Computed values

NdPdSn (space group P-62m) was studied in r2SCAN, from the Fermi surface, where its mean plasma frequency equals 2.52 eV.
Within r2SCAN, from the Fermi surface, Hg3Ag (space group Pm-3m, no. 221) is found to have a mean plasma frequency of 7.55 eV.
B2CN (space group Pmma) was studied in r2SCAN, from the Fermi surface, where its mean plasma frequency equals 5.70 eV.
NbCdBa2O6 (space group Fm-3m, no. 225) was studied in r2SCAN, from the Fermi surface, where its mean plasma frequency equals 2.49 eV.